DFT results

According to DFT-PBE, the (010) surface of MoTiGe<sub>2</sub> in P-6m2, hexagonal (film thickness 9.1 Å) has a mean distance to the nearest neighbour of 2.589 Å, a distance between the film's outermost nuclei of 7.761 Å and a shortest distance between two atoms of 2.480 Å. According to DFT-PBE, the (110) surface of Al<sub>2</sub>CuNi in P4/mmm, tetragonal (film thickness 10.4 Å) has a mean distance to the nearest neighbour of 2.494 Å, a distance between the film's outermost nuclei of 8.466 Å and a shortest distance between two atoms of 2.412 Å. According to DFT-PBEsol, the (11-20) surface of ordered W<sub>0.5</sub>Mo<sub>0.5</sub>N in P3m1, trigonal (film thickness 7.3 Å) has a mean distance to the nearest neighbour of 1.978 Å, a distance between the film's outermost nuclei of 6.169 Å and a shortest distance between two atoms of 1.926 Å. According to DFT-PBEsol, the (100) surface of Cd4ZnS3Se2 in Imm2 (4.1 Å film) has a mean distance to the nearest neighbour of 2.400 Å, a distance between the film's outermost nuclei of 2.886 Å and a shortest distance between two atoms of 2.237 Å. At the DFT (r2SCAN) level, the (11-20) surface of β-NaS in P6<sub>3</sub>/mmc, hexagonal (film thickness 6.7 Å) shows a mean distance to the nearest neighbour of 2.437 Å, a distance between the film's outermost nuclei of 4.438 Å and a shortest distance between two atoms of 2.144 Å. According to rev-vdW-DF2, a sheet of SnGeSeTe in Pm (1 layer) has a mean distance to the nearest neighbour of 2.729 Å, a height between the outermost atoms of 8.738 Å, a lattice constant a of 4.197 Å and a lattice constant b of 4.594 Å. At the DFT-PBE level, the (100) surface of NiPtSi<sub>2</sub> in Pmn2<sub>1</sub>, orthorhombic (film thickness 7.0 Å) shows a mean distance to the nearest neighbour of 2.321 Å, a distance between the film's outermost nuclei of 5.236 Å and a shortest distance between two atoms of 2.245 Å. At the DFT-PBE level, the (11-20) surface of delafossite InCuO<sub>2</sub> (film thickness 10.1 Å) shows a mean distance to the nearest neighbour of 1.925 Å, a distance between the film's outermost nuclei of 8.424 Å and a shortest distance between two atoms of 1.832 Å. According to DFT-PBEsol, the (11-20) surface of AlGa<sub>2</sub>P<sub>2</sub>As in P3m1, trigonal (film thickness 5.9 Å) has a mean distance to the nearest neighbour of 2.357 Å, a distance between the film's outermost nuclei of 4.535 Å and a shortest distance between two atoms of 2.317 Å. At the DFT-PBEsol level, the (10-10) surface of CoMn in R-3m (4.2 Å film) (remark: doubtful) shows a mean distance to the nearest neighbour of 2.201 Å, a distance between the film's outermost nuclei of 2.788 Å and a shortest distance between two atoms of 2.128 Å. According to DFT-PBEsol, the (110) surface of IrRuGeSi in P4mm, tetragonal (film thickness 4.1 Å) has a mean distance to the nearest neighbour of 2.518 Å, a distance between the film's outermost nuclei of 2.209 Å and a shortest distance between two atoms of 2.466 Å. According to DFT-PBEsol, the (11-20) surface of ordered Ga<sub>0.5</sub>Al<sub>0.5</sub>N in P3m1, trigonal (film thickness 4.7 Å) has a mean distance to the nearest neighbour of 1.846 Å, a distance between the film's outermost nuclei of 3.274 Å and a shortest distance between two atoms of 1.788 Å. According to DFT-PBEsol, the (100) surface of ZrSi3O8 in Cmmm (9.1 Å film) has a mean distance to the nearest neighbour of 1.772 Å, a distance between the film's outermost nuclei of 8.478 Å and a shortest distance between two atoms of 1.676 Å. At the DFT-PBE level, the (100) surface of FeMoAs2 in Pmn21 (5.0 Å film) shows a mean distance to the nearest neighbour of 2.313 Å, a distance between the film's outermost nuclei of 4.444 Å and a shortest distance between two atoms of 2.250 Å. According to PBE+D3(BJ), a 2D sheet of ordered Cd<sub>0.5</sub>Hg<sub>0.5</sub>Br<sub>2</sub> in C2/m, monoclinic (1 layer thick) has a mean distance to the nearest neighbour of 2.813 Å, a height between the outermost atoms of 3.217 Å, a lattice constant a of 4.029 Å and a lattice constant b of 6.989 Å. At the PBE+D3(BJ) level, a 2D sheet of TaSe<sub>2</sub> in P6<sub>3</sub>/mmc, hexagonal (3L) shows a mean distance to the nearest neighbour of 2.596 Å, a height between the outermost atoms of 16.09 Å and a mean spacing of the layers of 6.359 Å.